Calculated properties

Q: What does PBEsol give for Mg7Se6Te (R3m)?
A: The volume is 27.1 Å³/atom.